crystal	space group	system	method	remark	result
monoclinic Nb<sub>2</sub>PAsS<sub>6</sub>	Cm	-	GGA-PBE	-	DOS within ~0.2 eV of E<sub>F</sub> 0.400 states/eV per atom
trigonal Ce<sub>2</sub>ZrO<sub>6</sub>	P-3m1	+0.8% biaxial strain in the (0001) plane	mBJ	-	computed lowest direct band-gap energy E<sub>dir</sub> 1.874 eV
Sr2ZrMnO6	P4/mmm	-	GGA-PBE	not the ground state	average volume per atom 13.1 Å³/atom
MoSe<sub>2</sub> (molybdenum diselenide)	-	atomically thin sheet, -1.2% uniaxial strain in its plane, at right angles to a shortest lattice vector	PW91	-	hole eff. mass (directional harmonic avg.) 0.641 mₑ
cubic GaPb<sub>3</sub>	Fm-3m	-	revPBE	doubtful: it includes the strain energy of another functional's geometry	formation energy from the elements 0.09 eV atom⁻¹
HfTiSi4	Amm2	-0.75% uniaxial strain along [100]	GGA-PBEsol	-	DOS within ~0.2 eV of E<sub>F</sub> 0.234 states/eV per atom; energy relative to the unstrained structure 0.769 meV atom⁻¹; uniaxial stress (tension positive) -1.873 GPa
tetragonal TiTa<sub>2</sub>Co<sub>9</sub>	P4/mmm	-	LDA	doubtful: it includes the strain energy of another functional's geometry	formation energy from the elements -0.34 eV atom⁻¹
Ti5Nb5Ge6	Amm2	+3.6% uniaxial strain along [100], other dimensions held	GGA-PBEsol	-	DOS within ~0.4 eV of E<sub>F</sub> 0.760 states/eV per atom; energy relative to the unstrained structure 19.22 meV atom⁻¹; uniaxial stress (tension positive) 10.06 GPa